A C atom (bonded to 3 H and Si; one of 3 alike) of intact adsorbed SiHMe3 on non-crystalline HfO2 carrying 6.7 fluorine atoms per nm² of surface (θ = 0.84 nm⁻²) was studied in HSE06 ΔSCF on r2SCAN+rVV10 geometries (remark: its lab check passed, but had no case like this; one small patch, and a learned potential made the glass; the surface is metastable, as it has a lower form), where its core-level C 1s binding energy (from the vacuum level of the adsorbate-free surface, calibrated to one measured line) equals 289.93 eV.